crystal & system & theory & remark & result \\
\hline
amorphous In-Ga-Zn-O (In:Ga:Zn = 5:1:6) & O atom (bonded to 4 In; 2.61 Å from the defect) at an O vacancy holding two H (charge 0; as two H on metals; the missing O was bonded to 3 In; nearest metals In at 2.0 Å, In at 2.4 Å, In at 2.5 Å, In at 2.6 Å and In at 3.1 Å) & LAK on r2SCAN geometries & such values missed their lab check; a learned potential made the glass; includes a lasting rearrangement of the glass & quadrupole coupling C_Q of ¹⁷O 2.48 MHz \\
amorphous In-Ga-Zn oxide (In:Ga:Zn = 1:3:6) & O atom (bonded to 1 In and 2 Zn; 3.36 Å from the defect) at interstitial H (charge -1; as a hydroxyl; nearest metals Zn at 2.4 Å, Zn at 2.7 Å, In at 2.7 Å, In at 2.7 Å and In at 2.8 Å) & LAK on r2SCAN geometries & such values missed their lab check; a learned potential made the glass; metals trap two of the electrons, and in HSE06 such forms are almost never as stable as charge +1; includes a lasting rearrangement of the glass & quadrupole coupling C_Q of ¹⁷O 5.00 MHz \\
amorphous In-Ga-Zn-O (In:Ga:Zn = 2:2:1) & O atom (bonded to 2 In and 1 Ga; 3.84 Å from the defect) at interstitial H (charge -1; as a hydroxyl; nearest metals Ga at 2.4 Å, Zn at 2.4 Å, Ga at 2.6 Å, In at 2.8 Å and Zn at 2.9 Å) & HSE06 on r2SCAN geometries & such values missed their lab check; a learned potential made the glass; it may ionize in a larger cell; metals trap two of the electrons, and in HSE06 such forms are almost never as stable as charge +1 & quadrupole coupling C_Q of ¹⁷O 5.56 MHz \\
amorphous InGaZnO4 of low density (5.53 g/cm³) & O atom (bonded to 3 In and 1 Ga; 3.34 Å from the defect) at an O vacancy (charge +2; the missing O was bonded to 3 In and 1 Ga; nearest metals Ga at 2.1 Å, In at 2.3 Å, In at 2.6 Å, In at 2.6 Å and Ga at 3.3 Å) & r2SCAN & such values missed their lab check; a learned potential made the glass; includes a lasting rearrangement of the glass & quadrupole coupling C_Q of ¹⁷O -2.12 MHz; field-gradient asymmetry η 0.34 \\